{"compound": "tetragonal ordered TiPtCuIn0.5Al0.5", "space_group": "No. 115", "system": "neutral vacant copper site, cell size N_atoms = 32", "method": "DFT-PBEsol", "density of states within about 0.4 eV of the Fermi level [states/eV per atom]": 0.474}
{"compound": "Y3CuO", "space_group": "Cmcm", "system": "(100) surface, 3.6 Å film", "method": "DFT-HSE06", "calculated band gap [eV]": 0.00}
{"compound": "ZnRh5", "system": "slab cut parallel to the (101) plane, approx. thickness: 10 Å, orientation: {331} (parent cubic basis)", "method": "SOGGA", "density of states within about 0.2 eV of the Fermi level [states/eV per atom]": 1.353}
{"compound": "orthorhombic Ni2KSb2P2 (100) surface", "space_group": "No. 71", "system": "9.4-Å-thick slab", "method": "DFT-r2SCAN", "work function [eV]": 3.81}
{"compound": "trigonal TiTa2Ba3O9", "space_group": "No. 164", "method": "DFT-PBEsol", "volume [Å³/atom]": 13.2}
{"compound": "trigonal In3CuRh2La3", "space_group": "No. 157", "system": "neutral lanthanum on the indium site, 27-atom host supercell, chemical potentials taken from the elemental phases", "method": "r2SCAN+rVV10", "remark": "doubtful: it includes the strain energy of another functional's geometry", "formation energy [eV]": 0.68}
{"compound": "Ti2V2C3N", "space_group": "R-3m", "system": "neutral V vacancy, 32-atom cell, from the pure elements", "method": "DFT-PBEsol", "formation energy [eV]": 5.71}
{"compound": "orthorhombic ordered LaGa0.5Al2.5 (010) surface", "space_group": "No. 38", "system": "13.2-Å-thick slab", "method": "HSEsol+SOC", "work function [eV]": 3.49}
{"compound": "eta-Sn4Au (010) surface", "space_group": "No. 68", "system": "17.6-Å-thick slab", "method": "BLYP", "remark": "doubtful: it includes the strain energy of another functional's geometry", "surface energy [J/m2]": 0.30}
{"compound": "orthorhombic Al4Ga2AsSb5", "space_group": "No. 25", "system": "neutral interstitial lithium atom, 24-atom host supercell, chemical potentials taken from the elemental phases", "method": "DFT-HSE06", "remark": "doubtful: it includes the strain energy of another functional's geometry", "formation energy [eV]": 0.42}
{"compound": "SnBiSbTe4", "system": "neutral Sn vacancy (site 2 of 2) in a sheet, 28-atom cell, from the pure elements", "method": "DFT-PBEsol", "remark": "doubtful", "formation energy [eV]": 1.53}
{"compound": "tetragonal Zn2Pt2La", "space_group": "No. 139", "system": "gold atom occupying a zinc lattice site, 1/10 substitution", "method": "DFT-PBEsol", "density of states within about 0.4 eV of the Fermi level [states/eV per atom]": 0.441}
{"compound": "orthorhombic NaB6C", "space_group": "No. 38", "method": "PET-MAD-S 1.6 (machine-learned potential)", "bulk modulus [GPa]": 187}
{"compound": "hexagonal NiRu2Mo3 (11-20) surface", "space_group": "No. 187", "system": "8.2-Å-thick slab", "method": "DFT-r2SCAN", "density of states within about 0.2 eV of the Fermi level [states/eV per atom]": 1.020}
{"compound": "tetragonal LaBaS2F (100) surface", "space_group": "No. 129", "system": "4.2-Å-thick slab", "method": "DFT-r2SCAN", "calculated band gap [eV]": 2.49}
{"compound": "monoclinic Co8FeWVTi", "space_group": "No. 8", "method": "DFT-PBEsol", "mean distance from Co to its 12 nearest neighbours [Å]": 2.483, "mean distance from Fe to its 12 nearest neighbours [Å]": 2.476}
{"compound": "orthorhombic Sn2In2Sr3 (100) surface", "space_group": "No. 71", "system": "11.4-Å-thick slab", "method": "DFT-PBEsol", "density of states within about 0.2 eV of the Fermi level [states/eV per atom]": 0.868}
{"compound": "tetragonal GaAuNi2", "space_group": "No. 123", "system": "zinc atom occupying a gallium lattice site, 1/8 substitution", "method": "PET-OMat-S (machine-learned potential)", "substitution energy [eV]": 0.31}
{"compound": "cubic Zn4MoZr", "space_group": "No. 216", "system": "niobium atom occupying a molybdenum lattice site, 1/4 substitution", "method": "DFT-PBEsol", "density of states within about 0.4 eV of the Fermi level [states/eV per atom]": 0.727}
{"compound": "tetragonal RbCl2", "space_group": "No. 139", "method": "DFT-PBEsol", "calculated band gap [eV]": 2.58}
{"compound": "RhNbO4", "space_group": "P2/c", "system": "(001) surface, 7.7 Å film", "method": "HISS", "calculated smallest direct gap [eV]": 3.008}
{"compound": "Ta3Mo2Rh", "space_group": "P4/mmm", "method": "MACE-MPA-0 (machine-learned potential)", "bulk modulus [GPa]": 251}
{"compound": "tetragonal FeMn2Si", "space_group": "No. 139", "method": "DFT-r2SCAN", "remark": "doubtful: the cell may not be fully relaxed", "lattice constant a [Å]": 4.099, "lattice constant c [Å]": 11.55}
{"compound": "orthorhombic ordered Ba0.5Ca0.5RuO3", "space_group": "No. 31", "method": "DFT-PBEsol", "density [g/cm³]": 6.621, "mean distance to the nearest neighbour [Å]": 2.072, "lattice constant a [Å]": 7.781, "lattice constant b [Å]": 5.551, "lattice constant c [Å]": 5.522, "mean distance from Ca to its 8 nearest neighbours [Å]": 2.538}